4H-SiC / non-SCC DFTB (tight binding) / energy relative to the R3m phase: 2.14 meV atom⁻¹